Computed values

| formula | symmetry | case | functional | remark | result |
|---|---|---|---|---|---|
| HgSiO3 | C2/m | - | MACE-MPA-0+D3(BJ) (machine-learned potential) | - | wavenumber of the lowest-lying optical phonon at the Brillouin zone centre (negative if imaginary) 33.67 cm-1 |
| Y2AgGa | P4/mmm, no. 123 | at 6 GPa | PET-OMat-S (machine-learned potential) | - | wavenumber of the lowest-lying optical phonon at the Brillouin zone centre (negative if imaginary) 105.9 cm-1 |
| Hf4TiCN4 | R3m, no. 160 | - | MACE-MPA-0 (machine-learned potential) | - | wavenumber of the lowest-lying optical phonon at the Brillouin zone centre (negative if imaginary) 70.60 cm-1 |
| rock salt sodium hydride | - | -1% biaxial strain in the (001) plane | DFT (LDA) | - | wavenumber of the lowest-lying optical phonon at the Brillouin zone centre (negative if imaginary) 531.5 cm-1; direction-averaged optical dielectric constant 3.341 |
| PtCoSi | F-43m | - | DFT-PBEsol | - | wavenumber of the lowest-lying optical phonon at the Brillouin zone centre (negative if imaginary) 232.7 cm-1 |
| WMoS2Se2 | P-6m2, no. 187 | - | GFN1-xTB (tight binding) | doubtful: it relaxed to a cell whose proportions differ from the given one's by over 8% | wavenumber of the lowest-lying optical phonon at the Brillouin zone centre (negative if imaginary) 24.49 cm-1 |
| TaNbP2 | Imm2 | - | DFT-PBE | - | wavenumber of the lowest-lying optical phonon at the Brillouin zone centre (negative if imaginary) 158.4 cm-1 |
| W5Ge3Si7 | Fmm2 | - | PET-MAD-S 1.6 (machine-learned potential) | - | wavenumber of the lowest-lying optical phonon at the Brillouin zone centre (negative if imaginary) 95.20 cm-1 |
| Ge2SSe | - | sheet, +4% biaxial strain in its plane | WC | - | wavenumber of the lowest-lying optical phonon at the Brillouin zone centre (negative if imaginary) 71.47 cm-1 |
| InGaAlAs3 | P3m1, no. 156 | - | PET-OMat-S (machine-learned potential) | - | wavenumber of the lowest-lying optical phonon at the Brillouin zone centre (negative if imaginary) 43.85 cm-1 |
| NbTi3Si4 | Pmmm, no. 47 | - | PET-OMat-S (machine-learned potential) | - | wavenumber of the lowest-lying optical phonon at the Brillouin zone centre (negative if imaginary) -28.16 cm-1 |
| ZrTiH2 | Pm | - | PET-MAD-S 1.6 (machine-learned potential) | - | wavenumber of the lowest-lying optical phonon at the Brillouin zone centre (negative if imaginary) 106.9 cm-1 |